δ-molybdenum monocarbide
functional: GGA-PBE
calculated density: 8.620 g/cm³
average nearest-neighbor distance: 2.183 Å
lattice constant a: 4.365 Å
⟨dNN⟩ (Mo site, 6-fold coordination): 2.183 Å
experiment: density 9.15 g/cm³ (fcc), a = 4.278 Å (fcc (B1), metastable, rapidly quenched)